Simulation summary

| formula | space group | method | result |
|---|---|---|---|
| orthorhombic CsHgScSe3 | Cmcm | r²SCAN+rVV10 shifted to the HSE06 gap | computed excess of the optical onset over the energy gap 0.11 eV; direct absorption edge (α = 10 μm⁻¹) 2.74 eV; linear absorption coefficient (direct transitions, 589 nm) 0.00 per μm; ideal solar cell efficiency for a 0.5 μm thick absorber with direct absorption only 14.1 % |
| tetragonal Rb4RhO5 | I4 | r²SCAN shifted to the HSE06 gap | computed excess of the optical onset over the energy gap 0.03 eV; direct absorption edge (α = 10 μm⁻¹) 2.25 eV; linear absorption coefficient (direct transitions, 589 nm) 0.00 per μm; ideal solar cell efficiency for a 0.5 μm thick absorber with direct absorption only 18.4 % |
| monoclinic MgSn2Se4 | C2 | r²SCAN+rVV10 shifted to the HSE06 gap | computed excess of the optical onset over the energy gap 0.27 eV; direct absorption edge (α = 10 μm⁻¹) 1.96 eV; linear absorption coefficient (direct transitions, 589 nm) 14 per μm; ideal solar cell efficiency for a 0.5 μm thick absorber with direct absorption only 24.8 % |
| trigonal ordered CdSe0.5S0.5 | P3m1 | r²SCAN+rVV10 shifted to the HSE06 gap | computed excess of the optical onset over the energy gap 0.05 eV; direct absorption edge (α = 10 μm⁻¹) 3.40 eV; linear absorption coefficient (direct transitions, 589 nm) 3.9 per μm; ideal solar cell efficiency for a 0.5 μm thick absorber with direct absorption only 26.1 % |
| monoclinic KNbS3 | P21/m | r²SCAN+rVV10 shifted to the HSE06 gap | computed excess of the optical onset over the energy gap 0.11 eV; direct absorption edge (α = 10 μm⁻¹) 1.69 eV; linear absorption coefficient (direct transitions, 589 nm) 19 per μm; ideal solar cell efficiency for a 0.5 μm thick absorber with direct absorption only 28.9 % |
| monoclinic CuP2 | P21/c | r²SCAN shifted to the HSE06 gap | computed excess of the optical onset over the energy gap 0.38 eV; direct absorption edge (α = 10 μm⁻¹) 2.34 eV; linear absorption coefficient (direct transitions, 589 nm) 6.0 per μm; ideal solar cell efficiency for a 0.5 μm thick absorber with direct absorption only 21.7 % |
| ZrVBr6 | P-31m | r²SCAN+U+rVV10 shifted to the HSE06 gap | computed excess of the optical onset over the energy gap 0.05 eV; direct absorption edge (α = 10 μm⁻¹) 2.65 eV; linear absorption coefficient (direct transitions, 589 nm) 0.00 per μm; ideal solar cell efficiency for a 0.5 μm thick absorber with direct absorption only 11.4 % |
| tetragonal Cs2GaH5 | I4mm | r²SCAN shifted to the HSE06 gap | computed excess of the optical onset over the energy gap 0.25 eV; direct absorption edge (α = 10 μm⁻¹) 4.87 eV; linear absorption coefficient (direct transitions, 589 nm) 0.00 per μm; ideal solar cell efficiency for a 0.5 μm thick absorber with direct absorption only 4.8 % |
| monoclinic K2Na3OsO6 | C2/m | r²SCAN shifted to the HSE06 gap | computed excess of the optical onset over the energy gap 0.05 eV; direct absorption edge (α = 10 μm⁻¹) 1.51 eV; linear absorption coefficient (direct transitions, 589 nm) 0.42 per μm; ideal solar cell efficiency for a 0.5 μm thick absorber with direct absorption only 18.4 % |
| monoclinic Tl3Y2CrS6 | C2/m | r²SCAN shifted to the HSE06 gap | computed excess of the optical onset over the energy gap 0.51 eV; direct absorption edge (α = 10 μm⁻¹) 2.85 eV; linear absorption coefficient (direct transitions, 589 nm) 2.0 per μm; ideal solar cell efficiency for a 0.5 μm thick absorber with direct absorption only 19.0 % |
| RaRhF6 | R-3m | r²SCAN shifted to the HSE06 gap | computed excess of the optical onset over the energy gap 0.08 eV; direct absorption edge (α = 10 μm⁻¹) 2.44 eV; linear absorption coefficient (direct transitions, 589 nm) 0.00 per μm; ideal solar cell efficiency for a 0.5 μm thick absorber with direct absorption only 7.4 % |
| monoclinic Nb3Ni5Sb5 | C2 | r²SCAN shifted to the HSE06 gap | computed excess of the optical onset over the energy gap 0.47 eV; direct absorption edge (α = 10 μm⁻¹) 1.47 eV; linear absorption coefficient (direct transitions, 589 nm) 49 per μm; ideal solar cell efficiency for a 0.5 μm thick absorber with direct absorption only 16.3 % |
| Ra2YV3O8 | Cmmm | r²SCAN+U shifted to the HSE06 gap | computed excess of the optical onset over the energy gap 0.09 eV; direct absorption edge (α = 10 μm⁻¹) 2.45 eV; linear absorption coefficient (direct transitions, 589 nm) 1.9 per μm; ideal solar cell efficiency for a 0.5 μm thick absorber with direct absorption only 27.6 % |
| monoclinic LiAg2CeCl8 | P2/m | r²SCAN+rVV10 shifted to the HSE06 gap | computed excess of the optical onset over the energy gap 0.07 eV; direct absorption edge (α = 10 μm⁻¹) 0.35 eV; linear absorption coefficient (direct transitions, 589 nm) 24 per μm; ideal solar cell efficiency for a 0.5 μm thick absorber with direct absorption only 3.2 % |
| trigonal Se | P3221 | r²SCAN+rVV10 shifted to the HSE06 gap | computed excess of the optical onset over the energy gap 0.04 eV; direct absorption edge (α = 10 μm⁻¹) 2.39 eV; linear absorption coefficient (direct transitions, 589 nm) 5.3 per μm; ideal solar cell efficiency for a 0.5 μm thick absorber with direct absorption only 22.7 % |
| orthorhombic Ba2MnTe3 | Cmcm | r²SCAN+rVV10 shifted to the HSE06 gap | computed excess of the optical onset over the energy gap 0.48 eV; direct absorption edge (α = 10 μm⁻¹) 2.79 eV; linear absorption coefficient (direct transitions, 589 nm) 0.00 per μm; ideal solar cell efficiency for a 0.5 μm thick absorber with direct absorption only 10.0 % |
| CsK2BP2 | C2/c | r²SCAN+rVV10 shifted to the HSE06 gap | computed excess of the optical onset over the energy gap 0.44 eV; direct absorption edge (α = 10 μm⁻¹) 2.90 eV; linear absorption coefficient (direct transitions, 589 nm) 0.00 per μm; ideal solar cell efficiency for a 0.5 μm thick absorber with direct absorption only 5.5 % |
| monoclinic Rb3NaCu2P2 | Pm | r²SCAN+rVV10 shifted to the HSE06 gap | computed excess of the optical onset over the energy gap 0.19 eV; direct absorption edge (α = 10 μm⁻¹) 2.23 eV; ideal solar cell efficiency for a 0.5 μm thick absorber with direct absorption only 23.4 % |
| tetragonal Rb2NbCl6 | I4/mmm | r²SCAN+rVV10 shifted to the HSE06 gap | computed excess of the optical onset over the energy gap 0.23 eV; direct absorption edge (α = 10 μm⁻¹) 3.09 eV; linear absorption coefficient (direct transitions, 589 nm) 0.11 per μm; ideal solar cell efficiency for a 0.5 μm thick absorber with direct absorption only 5.0 % |
| monoclinic Bi2Pd3O8 | C2/m | r²SCAN shifted to the HSE06 gap | computed excess of the optical onset over the energy gap 0.36 eV; direct absorption edge (α = 10 μm⁻¹) 2.06 eV; linear absorption coefficient (direct transitions, 589 nm) 13 per μm; ideal solar cell efficiency for a 0.5 μm thick absorber with direct absorption only 21.9 % |
| monoclinic Cd2PdCl8 | C2/m | r²SCAN+rVV10 shifted to the HSE06 gap | computed excess of the optical onset over the energy gap 0.06 eV; direct absorption edge (α = 10 μm⁻¹) 2.36 eV; linear absorption coefficient (direct transitions, 589 nm) 0.00 per μm; ideal solar cell efficiency for a 0.5 μm thick absorber with direct absorption only 15.8 % |
| monoclinic Ca3AlP3 | P21/c | r²SCAN shifted to the HSE06 gap | computed excess of the optical onset over the energy gap 0.43 eV; direct absorption edge (α = 10 μm⁻¹) 2.72 eV; linear absorption coefficient (direct transitions, 589 nm) 0.00 per μm; ideal solar cell efficiency for a 0.5 μm thick absorber with direct absorption only 8.5 % |
| orthorhombic Rb3AgGe4 | Pmmn | r²SCAN shifted to the HSE06 gap | computed excess of the optical onset over the energy gap 0.47 eV; direct absorption edge (α = 10 μm⁻¹) 1.98 eV; ideal solar cell efficiency for a 0.5 μm thick absorber with direct absorption only 17.9 % |
| triclinic InSe3 | P1 | r²SCAN+rVV10 shifted to the HSE06 gap | computed excess of the optical onset over the energy gap 0.03 eV; direct absorption edge (α = 10 μm⁻¹) 2.37 eV; linear absorption coefficient (direct transitions, 589 nm) 3.8 per μm; ideal solar cell efficiency for a 0.5 μm thick absorber with direct absorption only 30.3 % |